DFT results

Task: estimate the PBEsol result for K₂PtBr₆ [P4/mnc, No. 128] ((001) plane strained biaxially by +2.25%) (remark: doubtful).
Answer: harmonic average of the effective mass of holes over crystal directions 1.087 m0

Q: What does rVV10 give for Ga₇AlS₈ [P3m1, No. 156]?
A: The harmonic average of the effective mass of holes over crystal directions is 0.407 m0.

Task: estimate the LDA result for InAl₂As₃ [Imm2, No. 44] (+2% [001] uniaxial strain, lateral dimensions fixed).
Answer: harmonic average of the effective mass of holes over crystal directions 0.160 m0, E_strained − E_unstrained 3.021 meV atom⁻¹ and uniaxial stress (tension positive) 2.011 GPa

Task: estimate the r²SCAN result for Ag₂CdSiS₂Se₂ [C2, No. 5] (+1.6% [010] uniaxial strain, lateral dimensions fixed).
Answer: harmonic average of the effective mass of holes over crystal directions 1.053 m0, E_strained − E_unstrained 1.170 meV atom⁻¹ and uniaxial stress (tension positive) 1.104 GPa

Task: estimate the r2SCAN+D3(BJ)-ATM result for LiH4PCO3 [P21/c] (-1.2% uniaxial strain along [010]) (remark: doubtful).
Answer: harmonic average of the effective mass of holes over crystal directions 4.337 m0

Task: estimate the r²SCAN result for Tl₃AgH₄ [Imm2, No. 44] (with the lattice vectors of Cs₃AgH₄).
Answer: harmonic average of the effective mass of holes over crystal directions 0.586 m0

Task: estimate the HSE06 result for CsRbLi2SSe [Amm2] (remark: doubtful).
Answer: harmonic average of the effective mass of holes over crystal directions 1.338 m0

Q: What does PBEsol give for BaBiCuSe₃ [Cmcm, No. 63] (remark: doubtful)?
A: The harmonic average of the effective mass of holes over crystal directions is 1.220 m0.